First-principles data

Task: estimate the r2SCAN+rVV10 result for the band of the rock of AsH2 bonded to Si (one mode per cell) at the reacting site after the step AsH3(g) → AsH2* + H* (at neighbouring atoms of two dimers in one row (bare Si and bare Ge)) on bare Si(001)-2×1 (computational cell 2.4 nm² in area) (remark: not checked against measurements; this method's intensities are noisy on Si and Ge, and weak ones by twofold or more; the product may have lower forms).
Answer: infrared intensity (per cell, field normal to the surface) 3.1 km/mol

Task: estimate the DFT-PBEsol result for the band of the N-H stretch of weakly hydrogen-bonded NH bonded to two Si (one mode per cell) at the reacting site after the step N-H* + SiMe3(NMe2) → N-SiMe3* + HNMe2 on (101) surface of α-cristobalite SiO$_{2}$ with 4.9 NH$_{2}$ groups per nm² (computational cell 1.6 nm² in area) (remark: not checked against measurements; one of several forms of this termination; the product may have lower forms).
Answer: infrared intensity (per cell, field normal to the surface) 9.8 km/mol